Calculated properties

With r2SCAN+rVV10, we obtain for a surface Hf atom (bonded to 3 O and 4 F, and to N of the adsorbate; 1.8 Å below the adsorbate-free surface's top heavy atom) beside intact adsorbed NMe3 on HfO2(-111) (monoclinic, fluorinated, F coverage 18.3 nm⁻²) (coverage 0.76 × 10¹⁴ cm⁻²) (remark: the surface is metastable, as it has a lower form; a bond of the surface opens) a shortest bond length Hf-O of 1.98 Å, a longest bond length Hf-O of 2.14 Å, a shortest bond length Hf-F of 2.12 Å, a longest bond length Hf-F of 2.33 Å and a bond length Hf-N (to the adsorbate) of 2.44 Å.